When a Ga atom (bonded to 4 O; 3.56 Å from the defect) at an O vacancy (charge +2; the missing O was bonded to 3 Ga; nearest metals Ga at 2.4 Å, Ga at 2.8 Å, Ga at 2.9 Å, Ga at 3.2 Å and Ga at 3.3 Å) in amorphous In-Ga-Zn-O (In:Ga:Zn = 1:4:1) is calculated with r²SCAN (remark: not checked against measurements; a learned potential made the glass; includes a lasting rearrangement of the glass; without the cell's charged background, about 0.2 eV higher per unit of positive charge; with the core hole its sign may differ), the ΔE$_B$(Ga 1s, initial state) with respect to the pristine-film Ga average is 0.72 eV and the initial-state ΔBE(Ga 1s) vs. the same atom without the defect is 0.27 eV.
When a Ga atom (bonded to 4 O; 2.50 Å from the defect) at interstitial H (charge -1; as H on metal; nearest metals Ga at 1.6 Å, Ga at 2.3 Å, Ga at 2.5 Å, Ga at 2.7 Å and Ga at 3.0 Å) in amorphous In-Ga-Zn-O (In:Ga:Zn = 2:3:1) is calculated with r²SCAN (remark: not checked against measurements; a learned potential made the glass; usually not the lowest form at this charge; without the cell's charged background, about 0.2 eV higher per unit of positive charge; with the core hole its sign may differ), the ΔE$_B$(Ga 1s, initial state) with respect to the pristine-film Ga average is 0.11 eV and the initial-state ΔBE(Ga 1s) vs. the same atom without the defect is 0.08 eV.
We ran r²SCAN on a Ga atom (bonded to 4 O; 3.91 Å from the defect) at interstitial H (charge +1; as a hydroxyl; nearest metals Ga at 2.2 Å, Ga at 2.5 Å, In at 2.6 Å, Ga at 2.8 Å and Ga at 3.0 Å) in amorphous In-Ga oxide (In:Ga = 1:5) (remark: not checked against measurements; a learned potential made the glass; without the cell's charged background, about 0.2 eV higher per unit of positive charge; with the core hole its sign may differ) and found that its ΔE$_B$(Ga 1s, initial state) with respect to the pristine-film Ga average is -0.09 eV and its initial-state ΔBE(Ga 1s) vs. the same atom without the defect is 0.00 eV.
When a Ga atom (bonded to 6 O; 3.70 Å from the defect) at an O vacancy with one H 2.0 Å away (charge -1; as H on metal; the missing O was bonded to 3 Ga; the metals nearest to the vacant site are Ga at 1.2 Å, Ga at 1.5 Å, Ga at 2.9 Å, Ga at 3.3 Å and Ga at 3.5 Å) in non-crystalline Ga-Zn oxide of metal composition Ga:Zn = 5:1 is calculated with r²SCAN (remark: not checked against measurements; a learned potential made the glass; metals trap two of the electrons; includes a lasting rearrangement of the glass; without the cell's charged background, about 0.2 eV higher per unit of positive charge; with the core hole its sign may differ), the ΔE$_B$(Ga 1s, initial state) with respect to the pristine-film Ga average is 0.06 eV and the initial-state ΔBE(Ga 1s) vs. the same atom without the defect is -0.21 eV.